DFT results

Q: What does r2SCAN+rVV10 give for BCl3 adsorbed on GaAs(100)-(2×2), ending in As dimers with one H each (coverage 0.78 per nm², intact)?
A: The shortest bond length between an B atom of the adsorbate and an As atom of the surface is 2.13 Å and the largest B-Cl bond length change, adsorbed minus free molecule is 0.129 Å.